r²SCAN+rVV10 run on NiGeP3 (010) (Cc, No. 9), thickness t = 5.3 Å finished: WF = 4.66 eV
r2SCAN run on TaWS3Se, neutral S vacancy (site 1 of 3) in a sheet, 36-atom cell (remark: doubtful) finished: WF = 5.68 eV
r²SCAN+SOC run on Ga2AgPd8 (110) (C2/m, No. 12), thickness t = 11.4 Å finished: WF = 4.56 eV
rVV10 run on SnPdSe4 (P2/m, No. 10), atomically thin sheet, 3 layers thick finished: WF = 5.38 eV
optB88-vdW run on BiAgMg, slab model of the (110) surface, t ≈ 12 Å, outermost Ag atoms replaced with Au finished: WF = 4.06 eV
PBEsol run on Zn3Au2Nb (101) (P4/mmm, No. 123), thickness t = 8.3 Å finished: WF = 4.68 eV
HSE06 run on Rh4CoAl5 (P4/mmm), (101) surface, 11.6 Å film finished: WF = 3.62 eV
r2SCAN run on Ga8Ni6Mg (10-11) (R-3, No. 148), thickness t = 11.2 Å finished: WF = 4.57 eV
PBEsol+SOC run on La2AlSi (Amm2), (010) surface, 9.0 Å film finished: WF = 3.05 eV
AM05 run on HfMn6Sn6 (P6/mmm), (10-11) surface, 8.2 Å film finished: WF = 4.13 eV
HISS run on InZnSc (11-20) (P63mc, No. 186), thickness t = 8.9 Å finished: WF = 4.48 eV
PBEsol run on RuRe3 (100) (Imm2, No. 44), thickness t = 5.5 Å finished: WF = 4.75 eV